First-principles data

compound  symmetry  method  result
FeIrSi  Pnma  DFT-r2SCAN  modulus of the Fe atomic spin moment with SO coupling 2.73 μ_B; modulus of the Ir atomic spin moment with SO coupling 0.16 μ_B; total spin magnetization with SOC 2.76 μB per formula unit
AlMnLaGe2  I-4m2, #119  DFT-r2SCAN  ρλ figure of merit along the worst transport axis 179 ×10⁻¹⁶ Ω m²
magnesium boronitride (Mg3BN3)  P4/mmm, #123  GW (G₀W₀@r²SCAN)  calculated VBM–CBM gap 1.87 eV
La2Ga3Al  Fmmm  DFT-r2SCAN  reflection dip wavelength λ_dip 580 nm; reflectance R(λ_dip) 44 %